We ran AM05 on Ta_Ba in BaSi2 in P4332 (with 25% tantalum) and found that its computed energy gap between occupied and unoccupied states is 0.000 eV.
We ran r2SCAN on Mn substituting for Ge in ZrGeO4 in I41/a (12.5% Mn) and found that its total spin magnetic moment of the cell is 3 Bohr magnetons and its highest spin moment of any atom is 2.494 Bohr magnetons.
We ran HSE06 on NbGa2PO8 in P-4 (remark: doubtful) and found that its hole eff. mass (directional harmonic avg.) is 7.014 m₀.
When the (100) surface of Ta2NbW5 in I4/mmm (6.8 Å film) is calculated with HSE12s, the electron work function is 4.87 eV.
We ran PBEsol on GaFe4Ti5 in P4/mmm and found that its cell volume per atom is 13.0 Å³/atom.
When neutral Au_i in AuAgK4P2 in C2/m (pure-element reservoirs, 32-atom supercell) is calculated with r2SCAN+D3(BJ) (remark: doubtful), the defect formation energy is 1.69 eV.
When a neutral Fe vacancy (site 2 of 2) in Fe2CoPt in I-4m2 (36-atom cell) is calculated with r2SCAN, the N(E) within ~0.4 eV of E_F is 0.704 states/eV per atom, the spin polarisation near the Fermi level is -62.47 %, the total spin magnetic moment of the cell is 71.82 Bohr magnetons and the highest spin moment of any atom is 3.169 Bohr magnetons.
When a neutral Te vacancy (site 1 of 3) in Hf2TiSe3Te3 in P3m1 (36-atom cell) is calculated with MS-PBEl, the N(E) within ~0.4 eV of E_F is 0.340 states/eV per atom.
When RuW2HfO8 in Cmm2 is calculated with PBEsol, the cell volume per atom is 11.3 Å³/atom.
When the (0001) facet of Sn3Pd2 in P63/mmc (t_film = 13.0 Å) is calculated with LDA, the electron work function is 4.18 eV.
When neutral v_P (site 2 of 4) in ordered AlP0.5As0.5 in P3m1 (64-atom simulation cell) is calculated with r2SCAN (remark: doubtful: the moment doesn't fit the electron count, so bands are partly filled on this k-mesh), the total spin magnetic moment of the cell is 0.778 Bohr magnetons and the highest spin moment of any atom is 0.079 Bohr magnetons.
We ran PBEsol+D3(BJ)-ATM on Zn_Pt in Pt2Pu in Fd-3m (1 of 16 replaced) and found that its N(E) within ~0.4 eV of E_F is 2.131 states/eV per atom, its spin polarisation near the Fermi level is 82.92 %, its total spin magnetic moment of the cell is 42.26 Bohr magnetons and its highest spin moment of any atom is 5.028 Bohr magnetons.
When Ga_B in Pd2B in Pnnm (1 of 8 replaced) is calculated with optB88-vdW, the N(E) within ~0.4 eV of E_F is 0.275 states/eV per atom.
When the (010) surface of TiSn2 in Fddd (7.3 Å film) is calculated with HSEsol, the electron work function is 4.18 eV.
When Pb6TeSe3Br4 in P1 is calculated with PET-MAD-S 1.6 (machine-learned potential), the compression modulus is 13 GPa.
We ran r2SCAN on neutral P_In (site 2 of 3) in ordered In0.5Al0.5P0.5Sb0.5 in Pmm2 (pure-element reservoirs, 24-atom supercell) and found that its defect formation energy is 2.23 eV.
When the (010) surface of Sc3Hf2ZrN6 in C2/m (9.5 Å film) is calculated with HSE06, the N(E) within ~0.2 eV of E_F is 0.375 states/eV per atom.
When Nb3Ti3Ge4 in C2 is calculated with N12, the N(E) within ~0.4 eV of E_F is 0.491 states/eV per atom.
When B_C (next to 3 Ni and 6 Ti) in NiTiC in P-62m (1 of 9 replaced) is calculated with r2SCAN, the substitution energy is -0.30 eV.
When WTa6 in C2/m is calculated with r2SCAN, the avg. distance from Ta to its 8 NNs is 2.857 Å.
When the (0 1 0) facet of BiSn2Au3 in P21/m (t_film = 8.4 Å) is calculated with HSE06, the computed electronic band gap is 0.00 eV.
We ran r2SCAN+D3(BJ)-ATM on Ga4Ru4Ba3 in I-42m and found that its computed energy gap between occupied and unoccupied states is 0.000 eV.
When InLaCa2SeS3 in Pm is calculated with PBEsol, the cell volume per atom is 25.2 Å³/atom.
When neutral Sr_Ca (site 2 of 3) in Ag6Ca5Sr in P2/m (24-atom simulation cell) is calculated with r2SCAN+rVV10+SOC, the N(E) within ~0.4 eV of E_F is 0.657 states/eV per atom.